At the r²SCAN level, the (100) tetragonal Y₂HfGa₂ surface (space group P4/mbm) (d_slab = 14.5 Å) shows a N(E) within ~0.2 eV of EF of 0.981 states/eV per atom.

According to HSE12s, a neutral Zn vacancy in Mg2ScZn (space group F-43m) (32-atom cell) has a N(E) within ~0.4 eV of EF of 0.398 states/eV per atom.

According to r²SCAN, a vanadium substitutional on Nb in tetragonal Hf₄NbC₄ (space group I4/m) (substitution level 1/4) (remark: doubtful) has a ΔE_sub of 0.43 eV.

According to HSE, the neutral N self-interstitial in hexagonal ZrWN₂ (space group P6̄m2) (calculated in a cell of 32 atoms) has a N(E) within ~0.4 eV of EF of 0.282 states/eV per atom.

According to HSE, the (311) surface of γ′-Ni3Al (space group Pm-3m) (6.4 Å film) (remark: doubtful) has a vacuum work function of 4.29 eV.

According to rigid-ion Morse (force field), monoclinic barium aluminate (BaAl₂O₄) (space group C2) (remark: doubtful: the cell is unstable against strain in DFT) has an incompressibility of 86 GPa.

According to r²SCAN, orthorhombic MgHN (space group Ama2) has a lattice parameter a of 5.532 Å, a unit-cell parameter b of 4.571 Å and a length of lattice vector c of 4.532 Å.

According to HSE, La3Au4Sn2 (space group C2/m) (remark: doubtful: it includes the strain energy of another functional's geometry) has an E_form of -0.91 eV per atom.

According to r2SCAN+rVV10, neutral Ni on the Ru site in tetragonal LaNiRuGe₂ (space group I4̄m2) (calculated in a cell of 25 atoms) has a N(E) within ~0.4 eV of EF of 0.631 states/eV per atom.

At the HISS+SOC level, Th2N2S (space group P-3m1) shows a computed energy band gap of 2.80 eV.

At the optB88-vdW level, a Fe substitutional on Cu (site 3 of 4) in orthorhombic HfZrCu₆ (space group Pmm2) (substitution level 1/24) shows a N(E) within ~0.4 eV of EF of 0.528 states/eV per atom.

At the HSEsol level, an In substitutional on Sn in tetragonal La₆SnBi (space group P4/mmm) (substitution level 1/4) shows a N(E) within ~0.4 eV of EF of 1.037 states/eV per atom.

At the r2SCAN+rVV10 level, trigonal W₄STe₇ (space group P3m1) shows a computed energy gap between occupied and unoccupied states of 0.148 eV.

At the HSE level, a neutral Ni vacancy in UNi4Zn (space group F-43m) (24-atom cell, from the pure elements) (remark: doubtful: it includes the strain energy of another functional's geometry) shows a formation enthalpy of 1.39 eV.

At the r2SCAN+D3(BJ)-ATM level, Ge substituting for Ga in defect stannite ZnGa2Se4 (space group I-42m) (1 in 10) shows a total magnetization of the cell of 0.998 Bohr magnetons and a maximum spin magnetic moment on a single atom of 0.155 Bohr magnetons.

At the r²SCAN level, the (111) cubic VRu₃ surface (space group Pm3̄m) (d_slab = 10.8 Å) shows a vacuum work function of 4.79 eV.

According to MACE-MPA-0 (machine-learned potential), a neutral Te-site vacancy (site 1 of 5) in triclinic W₃MoS₃Te₅ (space group P1) (24-atom simulation cell, with respect to the elemental phases) (remark: doubtful: it includes the strain energy of another functional's geometry) has a formation enthalpy of 1.26 eV.

According to r²SCAN, the (10-10) surface of TaCrN (space group P31m) (4.4 Å film) has a vacuum work function of 3.85 eV.

According to GGA-PBEsol, the (110) cubic ScAgCuIn surface (space group F4̄3m) (d_slab = 11.5 Å) has a N(E) within ~0.2 eV of EF of 0.552 states/eV per atom.

At the rMS-RPBEl level, the (001) orthorhombic SrRu₂Ge₂ surface (space group Fddd) (d_slab = 9.7 Å) shows a N(E) within ~0.2 eV of EF of 0.485 states/eV per atom.

At the HSEsol level, a (0001) slab of Mg₂Sc₃Pd₄ (≈9-Å-thick layer with the outermost Sc substituted by Zr, indices in the ordered crystal's lattice basis) shows a computed energy band gap of 0.00 eV.

According to GGA-PBEsol, the (110) tetragonal IrAu₈ surface (space group I4/mmm) (d_slab = 12.2 Å) has a vacuum work function of 5.25 eV.

At the GGA-PBEsol level, a neutral Mo-site vacancy in tetragonal Ti₃Mo₂Cu (space group P4/mmm) (24-atom simulation cell, with respect to the elemental phases) shows a formation enthalpy of 1.95 eV.

At the HSE level, tetragonal Y₂RuIr₃Ga₄ (space group P4̄m2) shows a N(E) within ~0.4 eV of EF of 0.369 states/eV per atom.